DFT results

Calculations on one Co adatom on Cl/Si(100)-(2×1) with Cl–Si–Si–Cl dimers with r²SCAN+rVV10 (remark: this method missed its lab check on barriers; it lies within the top layers, so is no ordinary adatom; the saddle lies beneath the surface; functionals disagree on its spin) yield a lowest hopping diffusion barrier of 0.827 eV.
Calculations on an O atom (neighbours Ga at 1.91 Å (which has 4 O), Zn at 2.02 Å (4 O), In at 2.16 Å (6 O), In at 2.37 Å (6 O)) in amorphous In-Ga-Zn-O (In:Ga:Zn = 3:2:1) (pristine structure from quench run 7, 1 eV line broadening, absolute energy scale set by the measured peak of ZnO) with LAK with a full core hole on r²SCAN geometries (remark: not checked against measurements; a learned potential made the glass) yield an O K-edge absorption cross section at the 1st of 3 peaks of 1.33 Mb, an oxygen K-edge photoabsorption cross section at peak 2 of 3 of 0.71 Mb and an O K-edge absorption cross section at the 3rd of 3 peaks of 0.52 Mb.